We ran SevenNet-0 (machine-learned potential) on Mg2Ga3AlO8 (Cm) and found that its isotropic shear modulus μ (Hill approximation) is 75.11 GPa and its VRH Young's modulus is 195.4 GPa.
We ran SevenNet-0 (machine-learned potential) on Ru2TaHfO8 (No. 12) and found that its isotropic shear modulus μ (Hill approximation) is 66.33 GPa, its VRH Young's modulus is 181.1 GPa, its highest Γ-point phonon frequency of the simulation cell is 694.2 1/cm, its Voigt-Reuss-Hill Poisson ratio ν_VRH is 0.365, its isotropic aggregate VP is 6.190 km/s and its polycrystalline transverse sound velocity is 2.850 km/s.
When Na6ZnSe2S2 (Cmc21) is calculated with PET-OMat-S (machine-learned potential), the isotropic shear modulus μ (Hill approximation) is 12.06 GPa, the VRH Young's modulus is 31.59 GPa, the highest Γ-point phonon frequency of the simulation cell is 278.7 1/cm, the energy relative to the composition-weighted average of Na6ZnSe4 and Na6ZnS4 in their P63mc forms is 1.677 meV atom⁻¹, the Voigt-Reuss-Hill Poisson ratio ν_VRH is 0.310 and the isotropic aggregate VP is 4.000 km/s.
When Cd2Al2Mg3 (No. 8) is calculated with PET-OMat-S (machine-learned potential), the isotropic shear modulus μ (Hill approximation) is 17.12 GPa, the VRH Young's modulus is 46.07 GPa and the highest Γ-point phonon frequency of the simulation cell is 269.0 1/cm.
We ran SevenNet-l3i5+D3(BJ) (machine-learned potential) on ordered Hf0.5Zr0.5S0.5Se1.5 (No. 6) and found that its isotropic shear modulus μ (Hill approximation) is 21.23 GPa and its VRH Young's modulus is 53.57 GPa.
We ran MACE-MPA-0 (machine-learned potential) on Sc2AlInO6 (R3) and found that its isotropic shear modulus μ (Hill approximation) is 84.21 GPa, its VRH Young's modulus is 216.5 GPa, its highest Γ-point phonon frequency of the simulation cell is 631.3 1/cm, its energy relative to the composition-weighted average of ScInO3 and ScAlO3 in their R32 forms is -5.074 meV atom⁻¹, its Voigt-Reuss-Hill Poisson ratio ν_VRH is 0.286 and its isotropic aggregate VP is 7.653 km/s.
We ran PET-OMat-S (machine-learned potential) on Cu3Ru (Pm-3m) and found that its isotropic shear modulus μ (Hill approximation) is 55.85 GPa, its VRH Young's modulus is 149.7 GPa, its highest Γ-point phonon frequency of the simulation cell is 229.3 1/cm, its alloy formation energy referenced to the Fm-3m phases of copper and ruthenium is 260.6 meV atom⁻¹ and its Voigt-Reuss-Hill Poisson ratio ν_VRH is 0.340.
We ran PET-OMat-S (machine-learned potential) on ordered KI0.5Br0.25Cl0.25 (No. 139) and found that its isotropic shear modulus μ (Hill approximation) is 6.10 GPa, its VRH Young's modulus is 15.98 GPa, its highest Γ-point phonon frequency of the simulation cell is 119.7 1/cm, its Voigt-Reuss-Hill Poisson ratio ν_VRH is 0.310, its isotropic aggregate VP is 2.715 km/s and its polycrystalline transverse sound velocity is 1.424 km/s.
When ordered Ta0.5Nb0.5As0.25P0.75 (No. 8) is calculated with DFT-PBE, the isotropic shear modulus μ (Hill approximation) is 106.5 GPa, the VRH Young's modulus is 269.0 GPa and the Voigt-Reuss-Hill Poisson ratio ν_VRH is 0.263.
We ran rigid-ion Morse (force field) on TiSiO4 (No. 3) and found that its isotropic shear modulus μ (Hill approximation) is 23.56 GPa and its VRH Young's modulus is 49.58 GPa.
When MgZnIn4O8 (F-43m) is calculated with DFT-PBEsol, the isotropic shear modulus μ (Hill approximation) is 59.66 GPa, the VRH Young's modulus is 157.6 GPa, the stiffness matrix element C11 is 207.4 GPa and the stiffness matrix element C12 is 116.4 GPa.
When SnHfMg2O6 (No. 146) is calculated with SevenNet-0 (machine-learned potential), the isotropic shear modulus μ (Hill approximation) is 79.20 GPa, the VRH Young's modulus is 203.3 GPa, the stiffness matrix element C11 is 269.1 GPa, the stiffness matrix element C12 is 114.2 GPa, the stiffness matrix element C13 is 101.3 GPa and the stiffness matrix element C33 is 239.7 GPa.
We ran PET-MAD-S 1.6 (machine-learned potential) on Si4Ge3C (No. 215) and found that its isotropic shear modulus μ (Hill approximation) is 65.73 GPa, its VRH Young's modulus is 162.3 GPa, its energy relative to the composition-weighted average of SiGe and SiC in their F-43m forms is 264.3 meV atom⁻¹, its Voigt-Reuss-Hill Poisson ratio ν_VRH is 0.234, its empirical-model Hv is 9.926 GPa and its isotropic aggregate VP is 6.924 km/s.
We ran MACE-MPA-0 (machine-learned potential) on AgNa3Ge2S6 (No. 1) and found that its isotropic shear modulus μ (Hill approximation) is 10.77 GPa, its VRH Young's modulus is 28.91 GPa, its highest Γ-point phonon frequency of the simulation cell is 395.6 1/cm, its Voigt-Reuss-Hill Poisson ratio ν_VRH is 0.342, its isotropic aggregate VP is 3.969 km/s and its polycrystalline transverse sound velocity is 1.946 km/s.
We ran PET-OMat-S (machine-learned potential) on Sn6Cu2Au3Co (No. 164) and found that its isotropic shear modulus μ (Hill approximation) is 22.99 GPa, its VRH Young's modulus is 62.87 GPa, its stiffness matrix element C11 is 99.33 GPa, its stiffness matrix element C12 is 70.09 GPa, its stiffness matrix element C13 is 61.16 GPa and its stiffness matrix element C33 is 127.8 GPa.
When MgAg (R-3m) is calculated with EAM (force field) (remark: doubtful: it relaxed to a cell whose proportions differ from the given one's by over 8%), the isotropic shear modulus μ (Hill approximation) is 19.47 GPa, the VRH Young's modulus is 53.05 GPa, the stiffness matrix element C11 is 104.5 GPa, the stiffness matrix element C12 is 53.15 GPa, the stiffness matrix element C13 is 39.50 GPa and the stiffness matrix element C33 is 106.6 GPa.
When ordered Zn0.75Cd0.25S0.75Se0.25 (No. 38) is calculated with MACE-MPA-0 (machine-learned potential), the isotropic shear modulus μ (Hill approximation) is 24.89 GPa, the VRH Young's modulus is 65.40 GPa, the highest Γ-point phonon frequency of the simulation cell is 292.1 1/cm, the energy relative to the composition-weighted average of Zn4S3Se and Cd4S3Se in their Amm2 forms is 34.04 meV atom⁻¹, the Voigt-Reuss-Hill Poisson ratio ν_VRH is 0.314 and the isotropic aggregate VP is 4.534 km/s.
We ran PET-OMat-S+D3(BJ) (machine-learned potential) on K3Na2Cl5 (Immm) and found that its isotropic shear modulus μ (Hill approximation) is 11.38 GPa and its VRH Young's modulus is 28.96 GPa.
We ran PET-MAD-S 1.6+D3(BJ) (machine-learned potential) on GaAl3PN3 (No. 186) and found that its isotropic shear modulus μ (Hill approximation) is 89.34 GPa, its VRH Young's modulus is 227.6 GPa, its stiffness matrix element C11 is 283.9 GPa, its stiffness matrix element C12 is 113.4 GPa, its stiffness matrix element C13 is 97.02 GPa and its stiffness matrix element C33 is 326.5 GPa.
When AuAgK4Sb2 (No. 12) is calculated with PET-MAD-S 1.6 (machine-learned potential), the isotropic shear modulus μ (Hill approximation) is 7.68 GPa and the VRH Young's modulus is 19.99 GPa.
When ordered In0.25Ga0.5Al0.25Sb0.75As0.25 (No. 8) is calculated with SevenNet-l3i5 (machine-learned potential), the isotropic shear modulus μ (Hill approximation) is 18.10 GPa, the VRH Young's modulus is 47.41 GPa, the highest Γ-point phonon frequency of the simulation cell is 288.1 1/cm, the energy relative to the composition-weighted average of InGa2AlSb4 and InGa2AlAs4 in their Cm forms is 15.60 meV atom⁻¹, the Voigt-Reuss-Hill Poisson ratio ν_VRH is 0.310 and the empirical-model Hv is 2.733 GPa.
We ran PET-OMat-S (machine-learned potential) on NiPtSi (No. 216) and found that its isotropic shear modulus μ (Hill approximation) is 40.91 GPa, its VRH Young's modulus is 114.2 GPa, its stiffness matrix element C11 is 218.3 GPa, its stiffness matrix element C12 is 165.1 GPa and its stiffness matrix element C44 is 54.58 GPa.
We ran GFN1-xTB (tight binding) on Ga2BAl3As6 (P31m) and found that its isotropic shear modulus μ (Hill approximation) is 34.80 GPa, its VRH Young's modulus is 90.00 GPa and its highest Γ-point phonon frequency of the simulation cell is 532.3 1/cm.
We ran PET-OMat-S (machine-learned potential) on ZnCuS2 (No. 156) and found that its isotropic shear modulus μ (Hill approximation) is 22.66 GPa, its VRH Young's modulus is 61.63 GPa, its stiffness matrix element C11 is 104.8 GPa, its stiffness matrix element C12 is 62.12 GPa, its stiffness matrix element C13 is 48.32 GPa and its stiffness matrix element C33 is 135.7 GPa.